* monoclinic ZrSi<sub>2</sub>O<sub>6</sub> (space group #15): r2SCAN (remark: without LO-TO splitting) ω<sub>max</sub>(Γ) 1109 cm-1
* MgGa (space group I41/a): phonons alone in r2SCAN, at 300 K r2SCAN electron mean free path at room temperature, including any spin-orbit correction 7.6 nm, r2SCAN electron-phonon resistivity at room temperature, SOC-corrected where applicable 23.37 μΩ·cm
* cubic FeIr<sub>7</sub> (space group #225): time-dependent r2SCAN position of the main maximum of −Im(1/ε) in TD-DFT 33.9 eV
* orthorhombic CaY<sub>2</sub>BeO<sub>5</sub> (space group #33): HSE06 theoretical smallest direct band-gap energy E<sub>g</sub>,dir 5.76 eV
* monoclinic MnPdO<sub>4</sub> (space group #14): r2SCAN, with PBEsol+U's ε∞ maximum phonon frequency ω<sub>max</sub> at Γ (with NAC) 741 cm-1, static birefringence 0.56
* monoclinic Zr<sub>8</sub>C<sub>4</sub>N<sub>3</sub> (space group #12): r2SCAN bulk modulus B<sub>0</sub> 221 GPa
* orthorhombic Na<sub>2</sub>Li<sub>2</sub>B<sub>2</sub>O<sub>5</sub> (space group #63): HISS theoretical bandgap energy E<sub>g</sub> from HISS 7.24 eV, theoretical difference between the lowest direct and fundamental band gaps (E<sub>dir</sub> − E<sub>g</sub>) in HISS 0.00 eV
* orthorhombic TaMoBeB (space group #38): r2SCAN electron-phonon resistivity at room temperature along the direction of highest conductivity 15.88 μΩ·cm